According to hybrid DFT (HSE06), a C atom (bonded to 1 H at 1.08 Å and 3 Si at 1.86 to 1.88 Å; bonded to the added H; 3.9 Å into the 4H-SiC from the interface at the Si face (0001) of 4H-SiC) (the lower in binding energy of 2 such) at a Si vacancy with added 4 H (charge 0; 3.2 Å into the 4H-SiC from the interface at the Si face (0001) of 4H-SiC) in a stack of SiO2 on the (0001) and (000-1) surfaces of 4H-SiC (remark: one small model of the interface) has an intrinsic-atomic-orbital (IAO) charge of C (ground state) of -0.98 e.